DFT results

compound & system & method & shortest Hf-Ru distance from the solute [Å] & Bader charge of the Hf solute [e] & Hirshfeld magnetic moment of the Hf solute [μB] & Voronoi volume of the Hf solute [Å³] \\
\hline
Hf impurity at the Σ7 (21$\bar{3}$0)[0001] symmetric tilt grain boundary in hexagonal close-packed Ru & ground-state solute position, one solute per 0.61 nm² of boundary & r²SCAN & 2.72 & 1.72 & 0.00 & 17.5 \\